DFT results

[RPBE//rev-vdW-DF2] the reaction Ti(CH3)* → Ti(CH2)* + H* on N/Ti-terminated TiN(100) (remark: the program warned about an electronic state; the barrier may be too low, as DFT didn't follow the whole path; the top lies below the separated reactants or products): barrier height from the adsorbed reactant to the transition state = 0.64 eV
[r2SCAN+rVV10//rev-vdW-DF2] splitting of RhO(CH₂CHCHCH₂)* into co-products RhO* and CH₂CHCHCH₂* on the (211) face of rhodium (remark: the same calculation in rev-vdW-DF2 missed its lab check; the slab's lower magnetic state isn't used): barrier height from the adsorbed reactant to the transition state = 0.39 eV